{"compound": "a shorted capacitor of polar (Pca21) Hf0.5Zr0.5O2 (001) between Pt(111) electrodes", "system": "8 cation planes thick, ordered alloy, fcc Pt strained to fit the film, abrupt single-domain model, polarization counted from cubic fluorite, polarized from bottom to top, with one O moved from the film's outermost layer into the electrode at the top interface, one per 53 Å², neutral cell", "method": "r²SCAN+rVV10", "remark": "not checked against measurements; the electrode is strained by up to 5.7%", "number of electrons accepted from the defect by the atoms of the bottom electrode itself, from Bader charge analysis": 0.07, "number of electrons accepted from the defect by the atoms of the top electrode itself, from Bader charge analysis": -0.03, "Bader charge of the moved O [e]": -0.81, "depth of the moved O past the electrode's first metal plane [Å]": 1.75}